First-principles data

We ran r2SCAN with HSE06 band edges on TiN/InP(100) (remark: this method failed a lab check: a barrier's change between two contacts on one III–V crystal; this method failed a lab check: a barrier's change between two nitrides or other such compounds on Si or Ge) and found that its electron barrier is 0.330 eV and its hole barrier is 1.01 eV.
We ran a dielectric-dependent hybrid+SOC on the CaZrO$_3$/La$_{0.5}$Y$_{0.5}$ScO$_3$ heterojunction on PrScO$_3$(001) and found that its hole barrier from the first layer into the second is -0.528 eV, its computed first layer's gap is 6.12 eV and its computed second layer's gap is 6.23 eV.
We ran r2SCAN with HSE06 band edges on Sb/AlGaAs$_2$(110) (remark: this method failed a lab check: a barrier's change between two contacts on one III–V crystal; this method failed a lab check: a barrier's change between two nitrides or other such compounds on Si or Ge) and found that its electron barrier is 0.792 eV and its hole barrier is 0.947 eV.
When a CsPbBr$_3$(110) [Pm$\bar{3}$m]/Bi$_4$Ge$_3$O$_{12}$(110) [I$\bar{4}$3d] junction is calculated with r2SCAN+rVV10 with HSE06 band edges, the valence offset (film less substrate) is 2.18 eV and the conduction offset (film less substrate) is -1.38 eV.
When WC-type TaN is calculated with r²SCAN, the shear modulus is 258 GPa and the Young's modulus is 625 GPa. When TaN (hcp) is measured, the Young's modulus is 575.6 GPa.
When the Al$_{0.0625}$Ga$_{0.9375}$As/Al$_{0.25}$Ga$_{0.75}$As heterojunction on GaAs(001) is calculated with HSE06+SOC, the electron barrier from the first layer into the second is 0.140 eV, the hole barrier from the first layer into the second is 0.110 eV, the computed first layer's gap is 1.37 eV and the computed second layer's gap is 1.62 eV.
We ran r2SCAN+rVV10 with HSE06 band edges on a Si(100) [Fd$\bar{3}$m]/Bi$_2$TeO$_5$(100) [Aem2] junction and found that its valence offset (film less substrate) is 1.02 eV and its conduction offset (film less substrate) is -0.951 eV.
We ran r2SCAN+rVV10 with HSE06 band edges on a LaAsTe(001) [Pnma]/BaTiO$_3$(100) [P4mm] junction and found that its valence offset (film less substrate) is 3.17 eV and its conduction offset (film less substrate) is 0.339 eV.
We ran r2SCAN+rVV10 on V(100) [Im$\bar{3}$m] on HgCdTe$_2$(001) [P$\bar{4}$m2] [zincblende (100)] (remark: this method failed a lab check: work of separation) and found that its work of separation is 2.10 J/m².
We ran a dielectric-dependent hybrid+SOC on the β-Al$_{0.25}$In$_{0.25}$Ga$_{1.5}$O$_3$/β-Al$_{1.25}$In$_{0.5}$Ga$_{0.25}$O$_3$ heterojunction on β-Ga$_2$O$_3$(001) (remark: this method failed a lab check: barrier for holes) and found that its hole barrier from the first layer into the second is 0.120 eV.
When TaGe$_2$(10$\bar{1}$0) [P6$_2$22] on Pd(100) [Fm$\bar{3}$m], lattice match 4 is calculated with r2SCAN+rVV10, the work of separation is 3.87 J/m², the shortest distance across is 2.35 Å and the contact potential is -1.12 eV.
When ZrSi(001) [Cmcm] on Sc$_2$S$_3$(001) [Fddd] is calculated with r2SCAN+rVV10 (remark: this method failed a lab check: work of separation), the work of separation is 1.74 J/m².
When TiFe$_6$Ge$_6$(10$\bar{1}$1) surface in P6/mmm, No. 191 is calculated with r²SCAN, the work function is 4.61 eV.
When CuAl(10$\bar{1}$) [C2/m] on YCu$_5$(10$\bar{1}$0) [P6/mmm] is calculated with r2SCAN+rVV10, the work of separation is 3.25 J/m², the shortest distance across is 2.34 Å and the contact potential is 0.0342 eV.
We ran r2SCAN+rVV10 on Im-3m Na(111) on I4/mcm Ta2Si(112) and found that its work of separation is 1.36 J/m², its shortest distance across is 2.89 Å and its contact potential is -1.46 eV.
When InP(111)B [F$\bar{4}$3m] on BiF$_3$(100) [Pnma] is calculated with r2SCAN+rVV10, the work of separation is 1.01 J/m², the shortest distance across is 2.09 Å and the interface dipole is 0.742 eV.